First-principles data

p(2×2) asymmetric-dimer reconstruction of clean Ge(100), C atom (bonded to H, N and C; C-N 1.34 Å, C-C 1.41 Å) of intact adsorbed pyrrole, θ = 0.78 nm⁻² by r2SCAN ΔSCF on r2SCAN+rVV10 geometries (remark: not checked against measurements) -> initial-state part of the C 1s shift (relative to C bonded to H, N and C in gaseous pyrrole) 2.13 eV
α-aluminum(III) oxide (No. 167), C-Si pair ($\mathrm{C_{Al}}$–$\mathrm{Si_{Al}}$), charge 0, atom: C with 3 O at 1.50 Å and 1 Al at 2.10 Å, part of the defect by r2SCAN ΔSCF (remark: such values missed their lab check) -> initial-state C 1s binding-energy shift with respect to the C_Al defect with charge +1 -4.32 eV
α-cristobalite SiO2(101) with 4.9 single silanols per nm², C atom (in C4H9O2Sb; bonded to H, O and C) of the adsorbed product of the step O-Sb(OEt)2* + H → O-Sb(OEt)(OCHMe)* + H2 (earlier: Sb(OEt)3 binds at O-H and loses OEt as EtOH), coverage 0.61 per nm² by r2SCAN ΔSCF on r2SCAN+rVV10 geometries (remark: not checked against measurements; the product may have lower forms; about the mean of a spin-split line) -> initial-state part of the C 1s shift (relative to C bonded to 2 H, O and C in gaseous Sb(OEt)3) 0.00 eV
adsorbate-free Ru(0001), C atom (in C6H18HfN3; bonded to 3 H and N; C-N 1.45 Å; one of 5 alike) of the adsorbed product of the step Hf(NMe2)4 → Hf(NMe2)3* + NMe2*, θ = 0.99 nm⁻² by r2SCAN ΔSCF on r2SCAN+rVV10 geometries (remark: not checked against measurements; the product may have lower forms) -> initial-state part of the C 1s shift (relative to C bonded to 3 H and N in gaseous Hf(NMe2)4, a mean over 8 such atoms, after adding the adsorbate-free surface's work function) 2.02 eV